First-principles data

(001) K₂SnBr₄ surface [#12], 15.7 Å film
functional: PET-OMat-S (machine-learned potential)
E_surf: 0.10 J/m²

(100) VTe₄ surface [#124], 6.4 Å film
functional: HISS+SOC
remark: doubtful: it includes the strain energy of another functional's geometry
E_surf: 0.10 J/m²

(110) Cu₂HgGeSe₂Te₂ surface [#42], 14.9 Å film
functional: LDA
remark: doubtful: it includes the strain energy of another functional's geometry
E_surf: 0.76 J/m²

FeNi5Ga2 [I4/mmm], (100) surface, 9.2 Å film
functional: HSE06
remark: doubtful: it includes the strain energy of another functional's geometry
E_surf: 1.56 J/m²

(100) Sc₂Pd₂Ga surface [#71], 8.5 Å film
functional: r2SCAN
E_surf: 1.55 J/m²

(001) ScFe₄P₂ surface [#136], 3.5 Å film
functional: r2SCAN
E_surf: 1.96 J/m²

(001) WMo₂Si₆ surface [#69], 13.6 Å film
functional: HSE06
remark: doubtful: it includes the strain energy of another functional's geometry
E_surf: 2.50 J/m²

(100) HfTa₂N surface [#129], 8.1 Å film
functional: r2SCAN
E_surf: 2.65 J/m²

TaMn2B4 [Immm], (010) surface, 4.7 Å film
functional: PBEsol
E_surf: 3.84 J/m²

Ti5AlSb2 [I4/mcm], (101) surface, 11.5 Å film
functional: HISS
remark: doubtful: it includes the strain energy of another functional's geometry
E_surf: 1.73 J/m²

(100) In₃PAs₂ surface [#44], 6.4 Å film
functional: vdW-DF-C09
remark: doubtful: it includes the strain energy of another functional's geometry
E_surf: 0.73 J/m²

Y3AuZn2 [P4/mmm], (110) surface, 5.0 Å film
functional: PET-OMat-S (machine-learned potential)
E_surf: 0.92 J/m²

(110) Hf₂TaAu surface [#123], 9.5 Å film
functional: r2SCAN
E_surf: 1.94 J/m²

(100) InGa₄AsSb₄ surface [#44], 8.7 Å film
functional: HSE06
E_surf: 0.52 J/m²

(0001) Sr₃RhN₃ surface [#176], 10.5 Å film
functional: r²SCAN+SOC
E_surf: 0.76 J/m²

(110) TaW₅Mo₄ surface [#123], 4.5 Å film
functional: r²SCAN+rVV10+SOC
remark: doubtful: it includes the strain energy of another functional's geometry
E_surf: 3.50 J/m²